{"compound": "TaO₂", "space_group": "P2₁/c, no. 14", "system": "(010) face, slab thickness = 7.2 Å", "method": "DFT (PBEsol)", "CBM depth below vacuum [eV]": 4.0}
{"compound": "YTiPt", "space_group": "P6̄2m, no. 189", "method": "rVV10+SOC", "formation energy from the elements [eV atom⁻¹]": -0.8}
{"compound": "Sr₂Ir", "space_group": "Fm3̄m, no. 225", "system": "(110) face, slab thickness = 10.1 Å", "method": "v2-sregTM", "WF [eV]": 3.0}
{"compound": "MgY2HfO6", "space_group": "P21/c", "system": "F substituting for O (site 3 of 3), 1 in 24", "method": "DFT (PBEsol)", "remark": "doubtful", "total spin moment ms of the cell [μB]": 0.364, "maximum spin magnetic moment on a single atom [μB]": 0.053}
{"compound": "LaZnNiGe2", "space_group": "I-4m2", "method": "DFT (r2SCAN)", "near-Fermi-level density of states (DOS, window half-width ≈ 0.4 eV) [states/eV per atom]": 0.314}
{"compound": "Fe2P-type Pt₂Ge", "method": "HISS+SOC", "calculated energy gap [eV]": 0.0}
{"compound": "FeCoPt₄Ni₆", "space_group": "Immm, no. 71", "method": "PBEsol+DMFT", "highest long-lived on-site d-electron moment in the paramagnetic (PM) phase [μB]": 2.703, "largest equal-time local magnetic moment of any d shell [μB]": 2.888}
{"compound": "Ti₂Se₃", "space_group": "R3̄c, no. 167", "system": "(101̄1) face, slab thickness = 5.2 Å", "method": "hybrid DFT (HSE06)", "calculated minimum direct band gap [eV]": 0.780}
{"compound": "AlB₂", "space_group": "P6/mmm, no. 191", "system": "substitutional Ir impurity at the Al site, on 1 of 24 sublattice sites", "method": "DFT (PBEsol)", "near-Fermi-level density of states (DOS, window half-width ≈ 0.4 eV) [states/eV per atom]": 0.140}
{"compound": "Hf₂Se₃", "space_group": "P2₁/m, no. 11", "system": "neutral Se vacancy (5-fold site), 30-atom supercell, Se-rich conditions", "method": "PET-MAD-S 1.6+D3(BJ) (machine-learned potential)", "formation energy E_f [eV]": 5.0}
{"compound": "UFeSi", "space_group": "Pnma, no. 62", "system": "(010) face, slab thickness = 5.8 Å", "method": "DFT (r2SCAN)", "γ_surf [J m-2]": 2.0}
{"compound": "Ru₄Ge₃Si₃", "space_group": "C2, no. 5", "system": "neutral Si on the Ru site (site 3 of 5), cell size N_atoms = 40", "method": "DFT (r2SCAN)", "average outward displacement of the defect's nearest neighbors [Å]": 0.106, "largest host-atom relaxation distance [Å]": 0.817}
{"compound": "D0a NbPt₃", "system": "(100) face, slab thickness = 9.1 Å", "method": "DFT (LDA)", "near-Fermi-level density of states (DOS, window half-width ≈ 0.2 eV) [states/eV per atom]": 0.647}
{"compound": "BaIrNiZn", "space_group": "R3m", "system": "(11-20) surface, 4.3 Å film", "method": "hybrid DFT (HSE06)", "calculated energy gap [eV]": 0.0}
{"compound": "Cd₂OS", "space_group": "I4̄2d, no. 122", "method": "DFT (r2SCAN)", "B0 [GPa]": 81}
{"compound": "Hf₂CuGa₂", "space_group": "P4/mbm, no. 127", "system": "(100) face, slab thickness = 9.5 Å", "method": "DFT (r2SCAN)", "mean nearest-neighbor separation [Å]": 2.589, "separation of the film's two opposite outermost atomic planes [Å]": 8.806, "minimum nearest-neighbour distance [Å]": 2.419}
{"compound": "InPO₄", "space_group": "I4̄, no. 82", "method": "HSE12s", "remark": "doubtful", "mh* (harmonic average over directions) [m₀]": 3.998}
{"compound": "Cs2RbOCl", "space_group": "Cmcm", "system": "N substituting for O, 1 in 6", "method": "DFT (PBEsol)", "calculated max. energy gap near EF [eV]": 0.344, "calculated HOMO-LUMO energy gap ΔEHL [eV]": 0.344}
{"compound": "TiTa₂Ru₄Al", "space_group": "P4/mmm, no. 123", "system": "(110) face, slab thickness = 8.7 Å", "method": "DFT (PBEsol)", "near-Fermi-level density of states (DOS, window half-width ≈ 0.2 eV) [states/eV per atom]": 0.581}
{"compound": "Cd₆S₂SeTe₃", "space_group": "Cm, no. 8", "method": "sX-LDA", "calculated max. energy gap near EF [eV]": 0.923, "calculated HOMO-LUMO energy gap ΔEHL [eV]": 0.923}
{"compound": "BaSrAl₄O₈", "space_group": "Imm2, no. 44", "system": "substitutional H impurity at the O site (site 2 of 3), dopant: H, 3.12%", "method": "DFT (r2SCAN)", "cell length a [Å]": 8.360, "lattice parameter b [Å]": 9.148, "cell parameter along the c axis [Å]": 5.126, "mean distance between the dopant and its 2 nearest neighbours [Å]": 1.785, "volume change per atom [%]": 1.309}
{"compound": "MgCdS₂", "space_group": "Pmc2₁, no. 26", "system": "(010) face, slab thickness = 7.0 Å", "method": "DFT (PBEsol)", "CBM depth below vacuum [eV]": 4.0}
{"compound": "Hg₂SeTe", "space_group": "P3m1, no. 156", "system": "substitutional Br impurity at the Te site (site 1 of 3), on 1 of 9 sublattice sites", "method": "DFT (PBEsol)", "substitutional energy [eV]": -0.4}
{"compound": "In₂SSeTe", "space_group": "Cm, no. 8", "system": "2D slab, 1L", "method": "TASK", "remark": "doubtful", "ionisation energy [eV]": 5.1}